DFT results

At the r2SCAN+rVV10 level, RbPrSe2 (R-3m) shows a hole mass (in the ab plane) of 0.56 m_e and a hole mass (along c) of 3.0 m_e. According to r2SCAN shifted to the HSE06 gap, WSrON₂ (P1, #1) has a calculated onset above band gap of 0.21 eV, an onset of direct absorption at 10 per μm of 2.57 eV, a direct absorption at 589 nm of 5.1 per μm and an efficiency of an ideal solar cell 0.5 μm thick by direct absorption of 27.7 %. According to DFT-r2SCAN, Al₄NiMg (Cmcm, #63) has a mean Bader charge (Mg) of 1.58 e, a mean Bader charge (Ni) of -3.86 e and a mean Bader charge (Al) of 0.57 e. At the DFT-r2SCAN level, Zn₆PtBa₂ (P3̄m1, #164) shows an interband ε2 (0.5 eV) of 80, an interband ε2 (0.75 eV) of 48, an interband ε2 (1 eV) of 32, an interband ε2 (1.25 eV) of 21, an interband ε2 (1.5 eV) of 22 and an interband ε2 (2 eV) of 16.